First-principles data

Calculations on gaseous HfBr(NMe2)⁻ (doublet, anion of: bromo(dimethylamido)hafnium) with ωB97X-D3(BJ) yield a Hf-Br distance of 2.599 Å, a Hf-N distance of 2.071 Å and a Br-Hf-N angle of 157 degrees.

With PBE0-D3(BJ), we obtain for gaseous HfBr(NMe2)3 a Hf-Br distance (centre to ligand) of 2.546 Å, a Hf-N distance (centre to ligand) of 2.007 Å, an intrinsic atomic orbital charge on the central Hf of 1.27 e and a Bader charge on the central Hf of 2.38 e.

With ωB97X-D3(BJ), we obtain for gaseous HfBr (name: hafnium monobromide) a Hf-Br distance of 2.457 Å.

With ωB97X-D3(BJ), we obtain for gaseous HfBr3⁺ (singlet, cation of: hafnium tribromide) a Hf-Br distance (center to ligand) of 2.395 Å and a Br-Hf-Br angle of 112 degrees.